Q: What does LC-ωPBE-D3(BJ)/SMD//B3LYP-D4 with no outer waters give for the aqueous equilibrium [Hf(OH)6]²⁻ + C2H4O3 ⇌ [Hf(C2H2O3)(OH)4]²⁻ + 2 H2O (ligand, in any protonation state: glycolate) (remark: not checked against measurements, and ωB97M-V/SMD's mean absolute error on binding constants is 9.3 log units)?
A: The log_10 K (25 °C) is 15.0.

Q: What does r²SCAN give for Mg_In-P_In in ZB InP (charge +1, atom: P with 4 P at 2.21 to 2.25 Å, part of the defect)?
A: The QTAIM atomic charge of P in the ground state is 0.06 e and the Bader charge difference Δq of P (defective minus pristine crystal) is 0.88 e.

Task: estimate the r²SCAN ΔSCF on r²SCAN+rVV10 geometries result for an O atom (in C4H10AlO3; bonded to O and C) of the adsorbed product of the step O-AlEt2* + O3 → O-AlEt(OOOEt)* (earlier: AlEt3 monomer binds at O-H and loses Et as C2H6) on α-cristobalite SiO2 (101) with silanol number α_OH = 4.9 nm⁻² (single silanols) (coverage = 0.61/nm2) (remark: not checked against measurements; the product may have lower forms).
Answer: O 1s core-electron binding energy shift (ΔCEBE) relative to O bound to O in an isolated O3 molecule -3.00 eV, initial-state contribution to the O 1s core-level shift relative to O bonded to O in gas-phase O3 -1.42 eV and ΔBE_final-state(O 1s) relative to O bonded to O in O3(g) -1.58 eV

Q: What does r²SCAN give for C_O-V_O in HfZrO4 in Pc, no. 7 (polar orthorhombic phase, Hf and Zr in alternate (001) planes, charge +3, at a 3-fold site of O, C1 symmetry, local vibrational mode: the only one, mainly a stretch of O-C) (remark: its lab check passed, but had no case like this)?
A: The harmonic vibrational wavenumber is 1018 1/cm, the harmonic LVM frequency (defect carbon as ¹³C instead of ¹²C) is 993 1/cm and the harmonic vibrational frequency with ¹⁸O substituted for ¹⁶O at an O site 1.41 Å from the defect C atom is 998 1/cm.

Task: estimate the r²SCAN molecular dynamics result for a recoiling Ga atom in InGaAs2 (CuAu-ordered ZB, 4 As neighbours, 144 atoms, 0 K, E_R = 8.29 eV along [-0.75 1 0.93], 65° from the nearest bond, 2.0 Å impact parameter at the In atom 3.6 Å ahead, single run).
Answer: potential energy increase ΔU with respect to the ideal lattice after 58.42 fs 4.56 eV, potential energy increase ΔU with respect to the ideal lattice after 89.14 fs 5.75 eV, potential energy increase ΔU with respect to the ideal lattice after 135.65 fs 5.74 eV, potential energy increase ΔU with respect to the ideal lattice after 195.65 fs 6.87 eV, potential energy increase ΔU with respect to the ideal lattice after 293.15 fs 6.21 eV and potential energy increase ΔU with respect to the ideal lattice after 435.65 fs 6.06 eV

Task: estimate the RPBE at r²SCAN's lattice result for O_F-F_i in alpha-CaF2 (charge -1, C3v symmetry, local vibrational mode: the 3rd highest of 3, mostly of atoms other than the defect's O and F) (remark: may lie within the host's longitudinal optical band).
Answer: harmonic vibrational wavenumber 450 1/cm

Q: What does r²SCAN+rVV10 give for an N atom (bonded to 2 H and N; donating 2 H bonds to O) of intact adsorbed N2H4 on bare anatase TiO2(101) (coverage 0.86 per nm²)?
A: The r(N-H) is 1.02 Å, the r(N-N) is 1.46 Å, the shortest donated H-bond distance d(H···O) is 2.12 Å and the vertical distance above the highest heavy atom of the adsorbate-free surface is 1.9 Å.

Q: What does harmonic transition-state theory on rev-vdW-DF2 give for the reaction CH2CHCH* → CHCHCH* + H* on Ir(100) (remark: this method missed its lab check on barriers)?
A: The log10 of the forward rate constant in s⁻¹ at 200 °C is 12.8, the log10 of the forward rate constant in s⁻¹ at 300 °C is 12.9, the log10 of the forward rate constant in s⁻¹ at 400 °C is 12.9 and the 300 °C reverse rate constant per site at unit coverages, log10(k/s⁻¹) is 7.2.

Q: What does HSE give for N-doped amorphous Ga-Zn-O (one N_O, Ga:Zn = 1:2) (substitution at O sites coordinated to 2 Ga and 1 Zn, mean of 3 sites) (remark: a learned potential made the glass; not checked against measurements, and a related check on crystals missed; a single hole may be bound too weakly)?
A: The correlation energy U is 0.10 eV.

Task: estimate the ωB97X-D3(BJ) result for an intermediate formed when VOCl3 undergoes gas-phase ligand exchange with AlI3 to yield VOCl2I and AlClI2 (in the singlet state, with the new bonds and those yet to be cleaved).
Answer: V-Cl internuclear distance for the bond broken in going from reactants to products 2.44 Å, MBO(V–Cl) for the bond broken during the reaction 0.61, Al-I internuclear distance for the bond broken in going from reactants to products 2.58 Å, MBO(Al–I) for the bond broken during the reaction 0.71, d(V–I) for the bond formed by the reaction 2.72 Å and vanadium-iodine bond order from Mayer analysis for the bond that the reaction forms 0.78

Task: estimate the r²SCAN result for an ordered alloy with Zn on 1 of 16 Cu sites in Cu in Fm-3m, no. 225 (charge-neutral Cu15Zn supercell (Im-3m) under uniaxial tensile stress along [110]).
Answer: strain energy at 8.8% tensile strain 22.9 meV atom⁻¹ and strain energy at 10% tensile strain 26.8 meV atom⁻¹

Q: What does PBEsol on HSE06 geometries give for Cr_Al in corundum (Al2O3) (charge -1, spin 2, about C1 symmetry, nucleus: Al with 6 O at 1.85 to 1.99 Å, 3.47 Å from the atom with the most spin) (remark: the isotropic part lacks core polarization)?
A: The a_iso(²⁷Al) is 3.94 MHz and the ²⁷Al anisotropic hyperfine constant b (A∥ = a + 2b) is 0.58 MHz.

Q: What does harmonic transition-state theory on optB88-vdW//rev-vdW-DF2 give for the splitting of adsorbed Ru(chd)(CO)3 into adsorbed Ru(CO)3 plus adsorbed chd on ruthenium (0001) (chd: 1,3-cyclohexadiene) (remark: the same calculation in rev-vdW-DF2 missed its lab check on barriers; a ligand is bound by another atom than usual; only an estimate, as no saddle converged)?
A: The 300 °C reverse rate constant per site at unit coverages, log10(k/s⁻¹) is -5.8.

Task: estimate the r²SCAN result for Au interstitial in a-SiO2 (charge state +1, averaged over cells) (remark: this method missed its lab check; a learned potential made the glass).
Answer: barrier to diffuse 10 Å from its lowest-energy site 0.96 eV

Q: What does HSE06 on r²SCAN geometries give for an O atom (bonded to 3 Ga at 1.84 to 2.03 Å) in non-crystalline Ga2O3 (defect-free, melt-quenched sample 5) (remark: such values missed their lab check; a learned potential made the glass)?
A: The ¹⁷O quadrupolar coupling constant C_Q is 5.85 MHz.

Q: What does B3LYP-D4/C-PCM give for the third reaction intermediate for H3PO4-induced rupture of the Si-O bond in a SiF3-OSiH3 cluster representing SiO2, in aqueous solution (1 further explicit water, etchant at 1 mol/L, associative path; at this point: adduct)?
A: The Si–O distance to the leaving group is 1.871 Å.